formula	case	theory	remark	result
N atom adsorbed on Ir(111) at a N precoverage of 3.9 nm⁻²	1.03 nm² cell	RPBE//rev-vdW-DF2	the same calculation in rev-vdW-DF2 missed its lab check on clean surfaces	formation energy referenced to gas-phase NH3 and H2 1.38 eV; adsorption energy difference from the bare surface (positive if weaker) 0.47 eV
O_i defect in amorphous In-Zn oxide, cation ratio In:Zn = 1:3	at a site where it rests at charge 0 as a peroxide ion, with O bonded to Zn at 1.98 Å, Zn at 2.00 Å, and O bonded to Zn at 1.99 Å, In at 2.14 Å, Fermi level at the conduction band minimum, against ½O2	DD-PBE0	a learned potential made the glass; not checked against measurements, and a related check on crystals missed; one site in one model; includes a lasting rearrangement of the glass	E_form, charge state -2 -0.91 eV
F on O's site in amorphous In-Ga-Zn oxide (In:Ga:Zn = 10:1:1)	at an O site originally bonded to Zn at 2.03 Å, In at 2.13 Å, In at 2.16 Å, In at 2.37 Å, Fermi level at the conduction band minimum, against ½F2 and ½O2	HSE06	a learned potential made the glass; not checked against measurements; one site in one model; includes a lasting rearrangement of the glass	E_form, charge state +1 -1.48 eV
Rh(cyclo[C(CH2)CHCHCHCH]) adsorbed on the Rh(211) surface pre-covered with O at 5.6 atoms per square nanometre	1.07 nm² cell	optB88-vdW//rev-vdW-DF2	the same calculation in rev-vdW-DF2 missed its lab check on clean surfaces; the search may have missed a lower arrangement of the layer	formation energy, ΔE_form, using solid Rh, CH4 gas and H2 gas as references 5.05 eV